{"formula": "Mg2Zr2Pt3", "sg": "R-3m", "xc": "GGA-PBEsol", "DOS within ~0.2 eV of EF [states/eV per atom]": 0.527}
{"formula": "L12 Pt₃Ag", "sg": "Pm-3m", "case": "+1.5% uniaxial strain parallel to [111]", "xc": "GGA-PBEsol", "DOS within ~0.2 eV of EF [states/eV per atom]": 0.921, "mean magnitude of the group velocity on the Fermi surface [10⁵ m/s]": 4.223, "strain energy [meV/atom]": 2.540, "tension-positive uniaxial stress [GPa]": 3.588}
{"formula": "HfPd2", "sg": "I4/mmm", "xc": "WC", "DOS within ~0.2 eV of EF [states/eV per atom]": 0.608, "mean magnitude of the group velocity on the Fermi surface [10⁵ m/s]": 4.352}
{"formula": "Sr2SnTe5", "sg": "Cm", "xc": "AM05", "DOS within ~0.2 eV of EF [states/eV per atom]": 0.124}
{"formula": "C15 HfCo₂", "sg": "Fd-3m", "xc": "r²SCAN", "DOS within ~0.2 eV of EF [states/eV per atom]": 0.490, "spin polarisation in the vicinity of the Fermi level [%]": -2.49, "modulus of rigidity (Hill average) [GPa]": 90.87, "Hill Young's modulus EH [GPa]": 234.1, "second-order elastic constant C11 [GPa]": 280.9, "second-order elastic constant C12 [GPa]": 136.0, "measured": "C11 256 GPa"}
{"formula": "Ca₂PdAu₃In₂", "sg": "P3m1", "xc": "GGA-PBEsol", "DOS within ~0.2 eV of EF [states/eV per atom]": 0.474}
{"formula": "Ru₂As₃N", "sg": "Pm", "xc": "r2SCAN+rVV10", "DOS within ~0.2 eV of EF [states/eV per atom]": 0.156}
{"formula": "Zr₂Te", "sg": "Cmcm", "case": "+3% (010) biaxial strain", "xc": "HSE", "DOS within ~0.2 eV of EF [states/eV per atom]": 0.432, "strain energy [meV/atom]": 22.35, "mean in-plane stress σ∥ (positive = tensile) [GPa]": 5.175}
{"formula": "Ti2AuNiCu2In2", "sg": "P-4m2", "xc": "GGA-PBEsol", "DOS within ~0.2 eV of EF [states/eV per atom]": 0.325, "modulus of rigidity (Hill average) [GPa]": 44.82, "Hill Young's modulus EH [GPa]": 122.0, "second-order elastic constant C11 [GPa]": 233.1, "second-order elastic constant C12 [GPa]": 68.13, "second-order elastic constant C13 [GPa]": 137.1}
{"formula": "LaOs2Ge2", "sg": "I4/mmm", "xc": "r²SCAN", "DOS within ~0.2 eV of EF [states/eV per atom]": 0.496, "modulus of rigidity (Hill average) [GPa]": 68.30, "Hill Young's modulus EH [GPa]": 175.3, "second-order elastic constant C11 [GPa]": 227.5, "second-order elastic constant C12 [GPa]": 87.13, "second-order elastic constant C13 [GPa]": 99.05}
{"formula": "Fe₃ZnGe₂", "sg": "P6/mmm", "xc": "r²SCAN", "DOS within ~0.2 eV of EF [states/eV per atom]": 0.626, "spin polarisation in the vicinity of the Fermi level [%]": -30.42, "largest on-site spin moment [μ_B]": 2.254}
{"formula": "WRu₂Ga", "sg": "P4/mmm", "xc": "r2SCAN-L", "DOS within ~0.2 eV of EF [states/eV per atom]": 0.630, "mean magnitude of the group velocity on the Fermi surface [10⁵ m/s]": 4.661}
{"formula": "Mo₄AuGeC₂", "sg": "P-6m2", "xc": "r²SCAN", "DOS within ~0.2 eV of EF [states/eV per atom]": 0.532}
{"formula": "YPt₂Ge₂", "sg": "P4/nmm", "case": "at the lattice parameters of UPt₂Ge₂", "xc": "r²SCAN", "DOS within ~0.2 eV of EF [states/eV per atom]": 0.488}
{"formula": "Cu₃Ag₃Sn₂In₂", "sg": "Pm", "xc": "HSE", "DOS within ~0.2 eV of EF [states/eV per atom]": 0.295}
{"formula": "Co2Pt", "sg": "Cmcm", "case": "-3.6% uniaxial strain along [100]", "xc": "r2SCAN+rVV10", "DOS within ~0.2 eV of EF [states/eV per atom]": 0.656, "spin polarisation in the vicinity of the Fermi level [%]": -61.63, "largest on-site spin moment [μ_B]": 2.010, "atomic orbital magnetic moment (most magnetic element) [μ_B]": 0.051, "strain energy [meV/atom]": 10.33, "tension-positive uniaxial stress [GPa]": -7.958}
{"formula": "MoTiCSi", "sg": "R3m", "case": "pressure: 6 GPa", "xc": "r²SCAN", "DOS within ~0.2 eV of EF [states/eV per atom]": 0.745, "mean magnitude of the group velocity on the Fermi surface [10⁵ m/s]": 3.589}
{"formula": "Mo₂WGe₂", "sg": "P4/mbm", "xc": "r²SCAN", "DOS within ~0.2 eV of EF [states/eV per atom]": 0.724, "modulus of rigidity (Hill average) [GPa]": 70.15, "Hill Young's modulus EH [GPa]": 190.9, "second-order elastic constant C11 [GPa]": 293.2, "second-order elastic constant C12 [GPa]": 224.5, "second-order elastic constant C13 [GPa]": 181.3}
{"formula": "WCo₄Rh₄", "sg": "Cm", "case": "-1% (100) biaxial strain", "xc": "HSE12", "DOS within ~0.2 eV of EF [states/eV per atom]": 0.359, "spin polarisation in the vicinity of the Fermi level [%]": -34.08, "largest on-site spin moment [μ_B]": 2.304}
{"formula": "Ti₄FeRh", "sg": "P4/mmm", "case": "-1.5% [110] uniaxial strain, lateral dimensions fixed", "xc": "GGA-PBEsol", "DOS within ~0.2 eV of EF [states/eV per atom]": 0.807, "strain energy [meV/atom]": 3.505, "tension-positive uniaxial stress [GPa]": -4.226}
{"formula": "TiNbV₂N₄", "sg": "P4/mmm", "case": "+2% (110) biaxial strain", "xc": "MVS", "DOS within ~0.2 eV of EF [states/eV per atom]": 0.707}
{"formula": "Nb₃Ta₂W₃", "sg": "Immm", "xc": "optB86b-vdW", "DOS within ~0.2 eV of EF [states/eV per atom]": 0.831}
{"formula": "SrIn", "sg": "R-3m", "case": "started as R-3m", "xc": "HSE", "DOS within ~0.2 eV of EF [states/eV per atom]": 0.212, "mean magnitude of the group velocity on the Fermi surface [10⁵ m/s]": 3.144, "modulus of rigidity (Hill average) [GPa]": 15.28, "Hill Young's modulus EH [GPa]": 37.25, "second-order elastic constant C11 [GPa]": 47.47, "second-order elastic constant C12 [GPa]": 20.02}
{"formula": "BaLaFeO₄", "sg": "I4mm", "xc": "r²SCAN", "DOS within ~0.2 eV of EF [states/eV per atom]": 0.208, "spin polarisation in the vicinity of the Fermi level [%]": -72.25, "largest on-site spin moment [μ_B]": 3.943}